melt-quenched amorphous InGaZnO4 (quench rate 3 K/ps), O atom (neighbours Ga at 1.82 Å (which has 4 O), Ga at 1.87 Å (3 O), In at 2.08 Å (5 O); 2.58 Å from the defect) at an O vacancy holding one H (charge -1; as H on metal; the missing O was bonded to 1 In and 2 Ga; nearest metals Ga at 1.6 Å, In at 1.6 Å, Ga at 2.2 Å, In at 3.1 Å and Ga at 3.6 Å) / DFT-r2SCAN (remark: not checked against measurements; a learned potential made the glass; metals trap two of the electrons, and in HSE06 such forms are almost never as stable as charge +1; without the cell's charged background, about 0.2 eV higher per unit of positive charge; with the core hole its sign may differ) / initial-state O 1s binding-energy shift (relative to its element's mean in the defect-free film) -0.19 eV / initial-state O 1s binding-energy shift (relative to the same atom without the defect) -0.38 eV